Computed values

[TASK] C substituting for O, with H added, near the a-Al₂O₃/a-InGaZnO₄ interface, within non-crystalline InGaZnO₄, 3.5 Å from interface no. 2 (remark: one site in one model; the passivant doesn't stay bonded at the defect; includes a wider rearrangement of the stack; an unsure charge correction; the same calculation in HSE06 missed its lab check): +7/+5 CTL referenced to the VBM of amorphous InGaZnO₄ = 1.34 eV